Calculations on the (0001) surface of Al2TaSe4 [P-3m1] with r2SCAN+rVV10 (remark: perhaps lowered by a distortion) yield a surface energy γ of 0.13 J/m².
Calculations on a (100)-oriented tetragonal PbCdBr4 surface [I41/a] with r2SCAN+rVV10 yield a surface energy γ of 0.29 J/m².
Calculations on the (10-17) surface of Ba2SbBr [R-3m] with r²SCAN yield a surface energy γ of 0.32 J/m².
Calculations on B on Si's site in Nd3Si6N11 [P4bm] with the study of a defect (r2SCAN, against HSE06's band edges, with one trapped carrier's self-interaction removed) yield a ΔEf of the defect at midgap under optimal growth conditions for its formation of 1.16 eV.
With r²SCAN, we obtain for orthorhombic Sc3Mn4Fe14In4Sn14 [Cmmm] a bulk modulus B of 97 GPa.
Calculations on orthorhombic W16Mo15Os [Immm] with r²SCAN yield a density ρ of 15.08 g/cm3, a formation energy with respect to competing phases of 31 meV per atom, an energy of cohesion of 6.86 eV per atom and a density of states at the Fermi energy of 0.64 per eV per atom.
Calculations on tetragonal NaTiBi [I4/mmm] with r2SCAN+rVV10 yield a formation energy per atom of -0.30 eV per atom.
Calculations on monoclinic Mn10Zn2C5 [C2/m] with r²SCAN yield a bulk modulus B of 135 GPa.
With r2SCAN+rVV10, we obtain for cubic MgIr2S4 [Fd-3m] a formation energy per atom of -0.79 eV per atom.
Calculations on trigonal BaPbBi4NiTiSi12O36 [P3] with G₀W₀@r2SCAN (with r2SCAN's spin-orbit coupling added) yield a calculated min. direct gap (G0W0, incl. SOC) of 3.52 eV and a calculated G0W0+SOC direct–fundamental gap difference of 0.09 eV.
Calculations on the (100) surface of ThHf7C8 [Fm-3m] with r²SCAN (remark: on the HfC side of (100), nearest to C and Hf) yield an energy of dissociatively adsorbed CH4 with adjacent fragments, using the r²SCAN functional of 0.04 eV.
With r²SCAN, we obtain for monoclinic NaP3H2 [Cc] a net spin moment of 0.00 Bohr magnetons per atom.
Calculations on a (001)-oriented tetragonal Mo3C surface [P4/nmm] with GGA-PBEsol yield a vacuum work function of 4.27 eV.
With vdW-DF-cx, we obtain for tetragonal MgTiN2 [I41/amd] an average volume per atom of 9.7 A^3/atom.
With r²SCAN, we obtain for Ac2PoO2 [I4/mmm] a net spin moment of 0.00 Bohr magnetons per atom.
Calculations on orthorhombic MnCo4Ni5 [Cmmm] with r²SCAN yield an average volume per atom of 10.9 A^3/atom.